Task: estimate the r2SCAN+rVV10 result for C21H14N2OS (P-1).
Answer: calculated energy gap 2.86 eV

Q: What does r2SCAN+rVV10 shifted to the HSE06 gap give for RhTe6I3 (R-3c, rhombohedral)?
A: The ordinary refractive index at 589 nm is 4.32 and the refractive index at 589 nm for light polarized along c is 4.73.

Q: What does r2SCAN give for SnPd4SrP2 (P4/mmm, tetragonal)?
A: The 450 nm reflectance is 40 %, the 550 nm reflectance is 44 %, the 633 nm reflectance is 57 % and the 650 nm reflectance is 57 %.

Task: estimate the r2SCAN+rVV10 result for CoK5O2Te (P4/mmm, tetragonal).
Answer: mass density 2.71 g/cm3

Task: estimate the r2SCAN result for Ac4LaN5 (I4, tetragonal).
Answer: heat of formation -1.35 eV per atom

Q: What does r2SCAN+rVV10 give for C14H11BrO2S (P2_1, monoclinic)?
A: The mean atomic volume is 10.4 A^3/atom.

Q: What does r2SCAN give for LiTbSe2 (R-3m)?
A: The K0 is 44 GPa.

Task: estimate the r2SCAN+rVV10 result for Rb2UGeTe4 (P2/m).
Answer: mean atomic volume 36.5 A^3/atom